formula, symmetry, theory, result
Ta2VSe2S4, "R3m, #160", r2SCAN + SOC, magnetic anisotropy constant K -4.37 MJ/m³; MAE -4.9 meV per magnetic atom; spin magnetisation 0.14 T
RbGdBeSe3, "Cmcm, #63", r2SCAN+rVV10, energy separation to the next valence band of the same spin 0.00 eV
LiTaTeO6, "R3, #146", r2SCAN, conduction-band effective mass parallel to the ab plane 0.67 m_0; c-axis electron effective mass 0.61 m_0
C13H12N4O7, "P-1, #2", r2SCAN+rVV10, mean atomic volume 9.4 Å³/atom
CaGe2VO7, C2, r2SCAN+U, avg. Bader vol. (Ca) 11.8 Å^3; avg. Bader vol. (Ge) 7.7 Å^3; avg. Bader vol. (V) 7.1 Å^3; avg. Bader vol. (O) 14.2 Å^3
NaH2PO2, "C2/m, #12", r2SCAN+rVV10, electron effective mass me* along the b direction 0.62 m_0; me* at 5° from the ab-plane normal 1.1 m_0; electron m* at 5° relative to the a axis 5.5 m_0
FrTe2O6, "R-3m, #166", r2SCAN + SOC, SOC-corrected r2SCAN band gap 0.93 eV
BiZrTaO6, "P-31c, #163", r2SCAN, Bader partial charge averaged over Bi sites 2.10 e; Bader partial charge averaged over Zr sites 2.66 e; Bader partial charge averaged over Ta sites 2.99 e; Bader partial charge averaged over O sites -1.29 e
Rh2AuGa2, "P4/mbm, #127", r2SCAN, bulk modulus 182 GPa
Mg5Pd4Zn4, "I4/m, #87", r2SCAN, avg. Bader vol. (Mg) 6.7 Å^3; avg. Bader vol. (Pd) 30.7 Å^3; avg. Bader vol. (Zn) 15.2 Å^3
Y3Rh2Cu, "P-3m1, #164", r2SCAN, nearest-neighbour Y–Rh distance 2.95 Å; nearest-neighbour Y–Cu distance 2.97 Å
C9H7NO4Zn, C2/c, r2SCAN+rVV10, electron DOS mass mde 9.2 m_0; effective conduction band density of states (300 K) 7e+20 cm^-3; energy offset of the second conduction band from the first 0.00 eV; hole mass 5.5 m_0; hole DOS effective mass 7.3 m_0; effective DOS Nv (T = 300 K) 5e+20 cm^-3
Pd3PtGa4, R3, r2SCAN, formation energy per atom -0.67 eV per atom
ScZrAg4, "P4/mmm, #123", r2SCAN, plasma frequency ωp 2.92 eV; root-mean-square Fermi velocity 4.59 ×10⁵ m/s; ρλ 28.6 ×10⁻¹⁶ Ω m²; minimum plasma frequency 1.44 eV; maximum plasma energy ħω_p 3.43 eV; ρλ along the most favorable axis 21.3 ×10⁻¹⁶ Ω m²
Ca2GaSbO6, "P2_1/c, #14", r2SCAN + SOC, valence-band spin splitting 0.00 meV; coefficient α of the SOC-induced valence-band spin splitting 0.00 eV Å; magnitude of the conduction-band spin splitting 0.00 meV; spin-splitting strength α in the conduction band 0.00 eV Å
Cu3MnSe2S2, "Cmm2, #35", r2SCAN, electron effective mass m* 2.70 m_0
ZrOSe, "P2_13, #198", r2SCAN, electron DOS mass mde 3.9 m_0; effective conduction band density of states (300 K) 1.9e+20 cm^-3; energy offset of the second conduction band from the first 0.00 eV; hole mass 1.0 m_0; hole DOS effective mass 2.0 m_0; effective DOS Nv (T = 300 K) 7.3e+19 cm^-3
CuMnNp2O8, "P-1, #2", r2SCAN+U, nearest-neighbour Mn–O distance 1.88 Å; nearest-neighbour Cu–O distance 1.90 Å; nearest-neighbour Np–O distance 1.94 Å
BaTiS3, "P2_1/m, #11", r2SCAN+rVV10, mh* along b 0.41 m_0; mh* (8° from a) 0.94 m_0; mh* (8° from c*) 2.8 m_0
Pd12InBi3, "P4/mmm, #123", r2SCAN, unscreened Drude plasma frequency ħω_p 3.09 eV; minimum unscreened ħω_p over polarizations 2.39 eV; −ε′/ε″ (633 nm) 0.18; solar absorptance of an opaque sample 37 %; T_vis of a 10 nm film 14 %; hyperbolic bandwidth 0.00 eV
SrRhSn, "C2/m, #12", r2SCAN, volume-normalized absorption cross section of a small nanosphere in water (400–700 nm) 24 μm²/μm³; volume-normalized absorption cross section of a small nanosphere in water (700–1350 nm) 4.8 μm²/μm³
K10SrSn12, "I-43m, #217", r2SCAN, avg. Bader vol. (K) 26.5 Å^3; avg. Bader vol. (Sr) 20.1 Å^3; avg. Bader vol. (Sn) 50.1 Å^3
Sc2MoGa5, "I4mm, #107", r2SCAN, CIELAB lightness L* 78; colour parameter a* -2; CIE b* 0.00; chroma in the CIE L*a*b* colour space 2
Nb14WPd, "Cmmm, #65", r2SCAN, CIELAB lightness L* 83; colour parameter a* 1; CIE b* 5; chroma in the CIE L*a*b* colour space 5
ZrCo2Ni, "Cmcm, #63", r2SCAN, nearest-neighbour Co–Ni distance 2.48 Å; nearest-neighbour Zr–Ni distance 2.54 Å
MnNi6Zn2, "Fmmm, #69", r2SCAN, electronic density of states at the Fermi level N(EF) 0.80 per eV per atom
Cs2WCl2F4, "C2/m, #12", HSE06, max abs(m) in W atomic spheres 0.88 μB
NiPd3, I4/mmm, r2SCAN, energy above the ground-state hull 38 meV per atom; atomization energy per atom 4.22 eV per atom; ρ 11.12 g/cm3
ScCoAl, "Amm2, #38", r2SCAN, ρ 4.66 g/cm3
Gd3In5O12, "Ia-3d, #230", HSE06, calculated smallest direct gap 3.40 eV
NaCe2(PO4)3, "Cc, #9", r2SCAN, avg. Bader vol. (Na) 9.5 Å^3; avg. Bader vol. (Ce) 14.9 Å^3; avg. Bader vol. (P) 2.8 Å^3; avg. Bader vol. (O) 14.7 Å^3
Ca2Ru2Al, "Immm, #71", r2SCAN, maximum ρλ over the transport axes 53.6 ×10⁻¹⁶ Ω m²